Formula & Space group & System & Theory & Remark & Result \\
\hline
4H-carborundum & - & substitutional osmium impurity at the silicon site ($\mathrm{Os_{Si}}$), 4H polytype, charge +2, spin 1, on the quasi-cubic site of Si, about C3v symmetry, nucleus: C with 4 Si at 1.87 to 1.90 Å, 3.64 Å from the atom with the most spin, mean of 6 alike & r²SCAN on HSE06 geometries & - & atomic spin population (Voronoi partitioning) 0.006 electrons \\
baddeleyite-type hafnium(IV) oxide & - & substitutional silicon impurity at the hafnium site paired with a substitutional lutetium impurity at the hafnium site ($\mathrm{Si_{Hf}}$–$\mathrm{Lu_{Hf}}$), charge 0, spin 1/2, about C1 symmetry, nucleus: Hf with 7 O at 2.05 to 2.23 Å, 2.16 Å from the atom with the most spin & r²SCAN on HSE06 geometries & a lower, rearranged state exists & atomic spin population (Voronoi partitioning) -0.004 electrons \\
rutile GeO2 & P42/mnm & As on Ge's site next to F on O's site, charge +1, spin 1/2, about Cs symmetry, nucleus: F with 2 Ge at 1.92 to 1.98 Å, part of the defect, 2.25 Å from the atom with the most spin & r²SCAN on HSE06 geometries & this charge is never the stable one & atomic spin population (Voronoi partitioning) 0.063 electrons \\
zincblende Si$_{0.5}$Ge$_{0.5}$ & - & substitutional iridium impurity at the silicon site ($\mathrm{Ir_{Si}}$), an ordered alloy, charge 0, spin 1/2, about C3v symmetry, nucleus: Si with 4 Ge at 2.39 to 2.40 Å, 4.03 Å from the atom with the most spin, mean of 3 alike & r²SCAN on HSE06 geometries & - & atomic spin population (Voronoi partitioning) 0.047 electrons \\
beta-Si3N4 & P63/m & Sc on Si's site, charge 0, spin 1/2, about Cs symmetry, nucleus: Si with 4 N at 1.66 to 1.77 Å, 3.61 Å from the atom with the most spin, mean of 2 alike & r²SCAN on HSE06 geometries & - & atomic spin population (Voronoi partitioning) 0.000 electrons \\
diamond (carbon) & - & carbon vacancy paired with a carbon vacancy ($\mathrm{Vac_{C}}$–$\mathrm{Vac_{C}}$), charge -1, spin 1/2, about Cs symmetry, nucleus: C with 4 C at 1.53 to 1.55 Å, 3.88 Å from the atom with the most spin, mean of 2 alike & r²SCAN on HSE06 geometries & may be spin-contaminated & atomic spin population (Voronoi partitioning) -0.034 electrons \\
α-quartz SiO2 & P3221 & Ag on Si's site, charge +1, spin 1, about C1 symmetry, nucleus: Si with 4 O at 1.59 to 1.70 Å, 1.7 Å from the atom with the most spin, mean of 2 alike & HSE06 hybrid DFT & a lower, rearranged state exists; may be spin-contaminated & atomic spin population (Voronoi partitioning) -0.008 electrons; s contribution to the site's PAW-sphere spin magnetisation -0.004 electrons; p-projected spin magnetization within the atom's PAW sphere -0.009 electrons \\
ordered Hf$_{0.5}$Zr$_{0.5}$O$_{2}$ & Pc & substitutional yttrium impurity at the hafnium site paired with a substitutional tantalum impurity at the hafnium site ($\mathrm{Y_{Hf}}$–$\mathrm{Ta_{Hf}}$), polar orthorhombic phase, Hf and Zr in alternate (001) planes, charge +1, spin 1/2, about C1 symmetry, nucleus: Hf with 7 O at 2.09 to 2.28 Å, 2.12 Å from the atom with the most spin & DD-PBE0 on HSE06 geometries & a lower, rearranged state exists & atomic spin population (Voronoi partitioning) -0.008 electrons \\
MgO & Fm-3m & Ag on Mg's site, charge +2, spin 1/2, about D4h symmetry, nucleus: Mg with 6 O at 2.05 to 2.17 Å, 3.03 Å from the atom with the most spin, mean of 8 alike & HSE06 hybrid DFT & - & atomic spin population (Voronoi partitioning) -0.002 electrons \\
zincblende gallium monophosphide & F$\bar{4}$3m & substitutional niobium impurity at the gallium site ($\mathrm{Nb_{Ga}}$), charge +1, spin 1/2, about D2d symmetry, nucleus: Ga with 4 P at 2.35 to 2.38 Å, 3.91 Å from the atom with the most spin, mean of 8 alike & r²SCAN on HSE06 geometries & - & atomic spin population (Voronoi partitioning) 0.016 electrons \\
zircon (ZrSiO$_{4}$) & - & oxygen vacancy defect paired with an oxygen vacancy defect ($\mathrm{Vac_{O}}$–$\mathrm{Vac_{O}}$), charge -1, spin 1/2, about C2 symmetry, nucleus: Zr with 6 O at 2.23 to 2.32 Å, with the most spin & PBEsol on HSE06 geometries & this charge is never the stable one & atomic spin population (Voronoi partitioning) 0.586 electrons \\
monoclinic ZrO2 & P21/c & Mo on Zr's site, charge 0, spin 1, about C1 symmetry, nucleus: Zr with 7 O at 2.06 to 2.26 Å, 3.45 Å from the atom with the most spin & DD-PBE0 on HSE06 geometries & - & atomic spin population (Voronoi partitioning) 0.004 electrons \\